Simulation summary

## SiH adlayer on the Si-terminated NiSi2(111) surface, surface cell area 1.15 nm²
optB88-vdW//rev-vdW-DF2 results
remark: not checked against measurements; lies above a mixture of thinner and denser layers in rev-vdW-DF2
mean energy of formation per adsorbate from SiH4(g) and H2(g) at 3.5 per nm²: -0.32 eV